DFT results

Crystal  Space group  Case  Functional  Remark  Result  observed
TiNiCu₄Al₂  Pmmm, No. 47  -  optB86b-vdW  doubtful: it includes the strain energy of another functional's geometry  enthalpy of formation -0.2 eV per atom  -
MgPdO₃  P6₃/mmc, No. 194  -  r2SCANh  -  computed band gap 2.6 eV  -
ZnRuPd₆  P4/mmm, No. 123  -  DFT (r2SCAN)  doubtful: the result may owe much to the strain of another method's geometry  degree of spin polarisation around EF -19.11 %  -
P₄SO₆  P2₁/c, No. 14  pressurized to 2 GPa  r2SCAN+D3(BJ)  -  longest P bond length in the first coordination shell 1.684 Å; ΔV/V0 -11.10 %  -
GeSi₁₀C₅  P3m1, No. 156  pressurized to 4 GPa  DFT-PBEsol  -  density of states within about 0.4 eV of the Fermi energy 0.274 states/eV per atom  -
PbSrSbBr  R3m, No. 160  -  MS0  -  orientationally averaged effective hole mass (harmonic average) 0.497 mₑ; median optical transition energy 3.494 eV  -
LiNa2F4  Fd-3m  -  DFT (r2SCAN)  -  enthalpy of formation -2.5 eV per atom  -
Li₆Sr₄TaNbN₈  C2, No. 5  -  PET-MAD-S 1.6 (machine-learned potential)  without LO-TO splitting  ω_max(Γ) 836 1/cm  -
RbZnInCl₆  P312, No. 149  using the CsZnInCl₆ cell parameters  GW (G0W0 from r2SCAN)  -  computed band gap 6.5 eV  -
Pd₃Ni₅  Cmmm, No. 65  -  EAM (force field)  without LO-TO splitting  ω_max(Γ) 266 1/cm  -
Fe₂AuNi₄  Imm2, No. 44  -  HISS  -  computed band gap 0.0 eV  -
YHfSb  P4/nmm, No. 129  -  DFT-PBEsol  -  enthalpy of formation -0.8 eV per atom  -
Pb₃ZnSSe₃  Amm2, No. 38  -  hybrid DFT (HSE06)  -  computed direct band gap 1.014 eV  -
Hf₂Cr  C2/m, No. 12  -  hybrid DFT (HSE06)  -  atomic volume 18 Å³/atom  -
ZnPb4Se5  R-3m  -  DFT (r2SCAN)  -  atomic volume 27 Å³/atom  -
Cd3HgTe4  Fmm2  +1.5% uniaxial strain along [110]  hybrid DFT (HSE06)  -  computed direct band gap 1.033 eV; orientationally averaged effective hole mass (harmonic average) 0.182 mₑ  Cd0.75Hg0.25Te (alloy, F-43m): optical gap = 1.15 eV (film, electrodeposited as x = 0.72, annealed at 300 C with Hg loss, optical absorption)
TlFeCl₆  R-3, No. 148  ferromagnetic alignment  hybrid DFT (HSE06)  -  computed band gap 1.8 eV  -
FeCu₃C₆N₆  P-31m, No. 162  -  DFT (r2SCAN)  doubtful: it includes the strain energy of another functional's geometry  enthalpy of formation 0.3 eV per atom  -
Ta3TiC2Ge2  P3m1  -  DFT (LDA)  -  computed band gap 0.0 eV  -
LiAg₃HfTe₄  P-43m, No. 215  -  DFT-PBEsol  -  D_calc 6.500 g/cm^3; mean NN distance 2.753 Å; a 6.386 Å; average of the 4 shortest interatomic distances from the Li site 2.787 Å  -
Ba3Ag2P4  C2/m  -  PET-MAD-S 1.6 (machine-learned potential)  -  enthalpy of formation -0.9 eV per atom  -
MoReIrGe  F-43m, No. 216  -  rSCAN  -  density of states within about 0.2 eV of the Fermi energy 1.019 states/eV per atom; average vF 2.854 10⁵ m/s  -
MnPt₂Ni₅  Cmmm, No. 65  -  DFT (LDA)  -  density of states within about 0.2 eV of the Fermi energy 1.536 states/eV per atom; degree of spin polarisation around EF -28.75 %; largest on-site spin moment 2.999 μB  -
GdScCu₄  Pmma, No. 51  -  hybrid DFT (HSE06)  -  magnetization M 1.2 Bohr magnetons per atom  -